[HISS] UNI [P4/nmm, tetragonal], sheet, 2 layers: magnetization M = 0.7 Bohr magnetons per atom
[DFT (r2SCAN)] Co4Ni4CuRu5 [Pm, monoclinic]: magnetization M = 0.9 Bohr magnetons per atom
[hybrid DFT (HSE06)] Mg3Sc4Rh(110) slab [P4/mmm, tetragonal], 9.2 Å film (remark: doubtful): magnetization M = 0.1 Bohr magnetons per atom
[DFT (r2SCAN)] Mn2Pt5Zn [Pbam], (100) surface, 13.6 Å film: magnetization M = 1.2 Bohr magnetons per atom
[DFT (LDA)] KCrOsO6 [P312, trigonal] (remark: not the ground state): magnetization M = 0.3 Bohr magnetons per atom
[DFT (r2SCAN)] Ti3Au4 [I4/mmm, tetragonal]: magnetization M = 0.1 Bohr magnetons per atom
[TASK] PbMn2Br6 [C2/m]: magnetization M = 1.1 Bohr magnetons per atom
[vdW-DF-cx] MnNi5 [Cmmm, orthorhombic]: magnetization M = 1.0 Bohr magnetons per atom